Calculated properties

At the r2SCAN level, Ca₃NaSi₂N₅ (C2/c) shows a theoretical least direct gap of 2.91 eV.
At the AMSET without the carriers' screening of phonons (r2SCAN's bands fitted to HSE06's, with spin-orbit coupling) level, BeHgS₂ (I-42d) shows a mobility of electrons at 900 K by AMSET of 19 cm²/(V s), a peak power factor with electrons at 900 K by AMSET of 3.0 μW/(cm K²), a Seebeck coefficient with 10¹⁹ electrons per cm³ at 900 K by AMSET of -272 μV/K, a peak figure of merit with electrons at 900 K for an assumed lattice of 0.22, a mobility of electrons at 900 K by AMSET along the second-best axis of 20 cm²/(V s) and a rate at which polar phonons scatter electrons in the pure crystal at 900 K of 292.9 per ps.
According to r2SCAN, with independent particles, L21 AlTiCo₂ has a film's extinction coefficient k at 365 nm of 3.45 and a film's refractive index n at 365 nm of 3.51.
According to r2SCAN, Ga₃PdSm (I-4m2) has a width of the hyperbolic range of photon energy of 0.00 eV, a chroma C* of 4, a lightness L* of 74, a redness a* of 2, a yellowness b* of -3 and a least plasma energy over polarisations of 4.91 eV.
According to r2SCAN, Lu₂Ba₃O₇ (I4/mmm) has a theoretical band gap of 0.00 eV.
At the Boltzmann equation in r2SCAN level, CdCa₃O₄ (Cmmm) shows a share of the lattice thermal conductivity that is tunnelling between modes at 300 K by the Boltzmann equation in r2SCAN of 4.00 %, a ratio of the best direction's lattice thermal conductivity to the worst's at 300 K by the Boltzmann equation in r2SCAN of 1.30, a lattice thermal conductivity in its worst direction at 300 K by the Boltzmann equation in r2SCAN of 8.80 W/(m K), a mean width of the phonons, as a share of their frequency, at 300 K by the Boltzmann equation in r2SCAN of 2.00 %, a mean lattice thermal conductivity at 300 K by the Boltzmann equation in r2SCAN of 9.98 W/(m K) and a mean lattice thermal conductivity in r2SCAN at 300 K in grains of 20 nm of 4.2 W/(m K).
At the r2SCAN level, the (100) surface of Cd3ZnO4 (Cmmm) shows a surface energy of 0.79 J/m².
At the r2SCAN level, MgBa₂H₆ (P-3m1) shows a lattice thermal conductivity along a at 300 K by the Boltzmann equation in r2SCAN of 4.96 W/(m K), a lattice thermal conductivity along b at 300 K by the Boltzmann equation in r2SCAN of 4.96 W/(m K), a lattice thermal conductivity along c at 300 K by the Boltzmann equation in r2SCAN of 6.24 W/(m K), a free path beyond which half of the heat is carried at 300 K by the Boltzmann equation in r2SCAN of 49.0 nm, a mean lattice thermal conductivity with one isotope of each element at 300 K by the Boltzmann equation in r2SCAN of 5.46 W/(m K) and a share of the heat-carrying phonons' scattering that is by four-phonon collisions at 300 K by the Boltzmann equation in r2SCAN of 4.8 %.
According to r2SCAN, for the best-conducting or the mean polarisation, Mo₂Zr₂C₃ (C2/m) (remark: above a zero of ε1 at 2.39 eV that is too damped to count) has an energy of the lowest plasmon for the best-conducting or the mean polarisation of 21.35 eV.
At the r2SCAN level, Ta₃Ti (Fm-3m) shows a width of the hyperbolic range of photon energy of 0.00 eV, a chroma C* of 8, a lightness L* of 69.5, a redness a* of 7, a yellowness b* of -3 and a least plasma energy over polarisations of 7.05 eV.
According to r2SCAN+rVV10, LaTe₂ (Pma2) has a transmittance of daylight through a film 200 nm thick of 1 %, a plasmonic quality −ε1/ε2 at 555 nm of 0.00, a reflectance at 555 nm of 31 % and a contrast of the reflectance between polarisations at 555 nm of 6 points.
At the r2SCAN+rVV10 level, SiTe (Cmc2₁) shows a density of 4.50 g/cm³, an energy above competing phases of 59 meV/atom and a cohesive energy of 3.67 eV/atom.
According to full matrix elements in PBEsol, on HSE06's bands, Al₂SbAs (P-4m2) has an electron mobility from full matrix elements of 1600 cm²/(V s).
At the AMSET without the carriers' screening of phonons (r2SCAN's bands fitted to HSE06's, with spin-orbit coupling) level, Bi₂La₄O₉ (P1) shows a share of polar phonons in the pure crystal's scattering of electrons at 900 K of 95 %, a ratio of the best axis's peak power factor with electrons at 900 K by AMSET to the worst axis's at that doping of 4.7, a peak power factor with electrons at 900 K by AMSET along the best axis of 1.4 μW/(cm K²), a conductivity with 10¹⁹ electrons per cm³ at 900 K by AMSET of 1 S/cm and a mobility with 10¹⁹ electrons per cm³ at 900 K by AMSET of 0.0 cm²/(V s).
At the r2SCAN+rVV10 level, Bi₃Ga₄As (P-43m) shows a formation energy of -0.06 eV per atom.
According to HSE06+D3, NiNa₂O₂ (Cmc2₁) has a formation energy of -1.47 eV per atom.
According to r2SCAN+rVV10, La2SeS2 (P-3m1) has a lattice thermal conductivity along a at 300 K by the Boltzmann equation in r2SCAN of 3.21 W/(m K), a lattice thermal conductivity along b at 300 K by the Boltzmann equation in r2SCAN of 3.21 W/(m K), a lattice thermal conductivity along c at 300 K by the Boltzmann equation in r2SCAN of 3.75 W/(m K), a free path beyond which half of the heat is carried at 300 K by the Boltzmann equation in r2SCAN of 26.6 nm, a mean lattice thermal conductivity with one isotope of each element at 300 K by the Boltzmann equation in r2SCAN of 3.41 W/(m K) and a share of the heat-carrying phonons' scattering that is by four-phonon collisions at 300 K by the Boltzmann equation in r2SCAN of 8.0 %.
According to r2SCAN, ReGe₂ (C2/m) has a theoretical band gap of 0.00 eV.
At the r2SCAN level, La2Mn3IrSi4 (P-4m2) shows a largest atomic moment of 3.59 μB, a magnetisation of 0.23 T, a size of the spin polarisation at Fermi level of 24 % and a lead of parallel spins over the best other order of -117 meV per magnetic atom.
According to r2SCAN, Au₄Ni₃ (I4/mmm) has a formation energy of 0.09 eV per atom.
According to r2SCAN, CdNa (Fd-3m) has a density of 4.72 g/cm³, an energy above competing phases of 8 meV/atom, a cohesive energy of 1.18 eV/atom and a states at Fermi level of 0.41 per eV per atom.
At the HSE06 level, Li5TaO5 (C2/m) shows a theoretical least direct gap of 5.52 eV and a theoretical band gap with spin-orbit coupling of 5.36 eV.
According to r2SCAN, Pt₃Ca₂O₈ (R-3m) has a magnetic moment of 0.00 μB per atom.
According to r2SCAN+rVV10, MnBaTe₂ (Pnma) has a magnetic moment of 0.00 μB per atom.
According to r2SCAN+rVV10, ZnSrF₄ (Cmc2₁) has a magnetic moment of 0.00 μB per atom.
At the r2SCAN level, GaZnAsS (R3m) shows a lattice thermal conductivity along a at 300 K by the Boltzmann equation in r2SCAN of 20.40 W/(m K), a lattice thermal conductivity along b at 300 K by the Boltzmann equation in r2SCAN of 20.40 W/(m K), a lattice thermal conductivity along c at 300 K by the Boltzmann equation in r2SCAN of 19.97 W/(m K), a free path beyond which half of the heat is carried at 300 K by the Boltzmann equation in r2SCAN of 198.8 nm, a mean lattice thermal conductivity with one isotope of each element at 300 K by the Boltzmann equation in r2SCAN of 20.82 W/(m K) and a share of the heat-carrying phonons' scattering that is by four-phonon collisions at 300 K by the Boltzmann equation in r2SCAN of 9.7 %.
At the r2SCAN+rVV10 level, the (013) surface of SrPd2Bi2 (P21/m) shows a surface energy of 0.82 J/m².
According to HSE06, with r2SCAN's spin-orbit correction, Cd₅SeS₄ (R3m) has a theoretical band gap in the photodiode of 1.61 eV.
According to DD-r2SCANH with spin-orbit coupling, TlAsO₂ (Cc) has an excess of the least direct gap over the band gap by DD-r2SCANH of 0.36 eV.
According to Boltzmann equation in r2SCAN, Na₂GeO₃ (Cmc2₁) has a share of the lattice thermal conductivity that is tunnelling between modes at 300 K by the Boltzmann equation in r2SCAN of 7.77 %, a ratio of the best direction's lattice thermal conductivity to the worst's at 300 K by the Boltzmann equation in r2SCAN of 1.44, a lattice thermal conductivity in its worst direction at 300 K by the Boltzmann equation in r2SCAN of 4.30 W/(m K), a mean width of the phonons, as a share of their frequency, at 300 K by the Boltzmann equation in r2SCAN of 2.72 % and a mean lattice thermal conductivity at 300 K by the Boltzmann equation in r2SCAN of 4.99 W/(m K).
At the r2SCAN+rVV10 level, a (011) slab of CdLuRbTe₃ (Cmcm) shows a surface energy of 0.42 J/m².
At the r2SCAN level, the (011) surface of HoPt4 (Imma) shows a work function of 5.18 eV.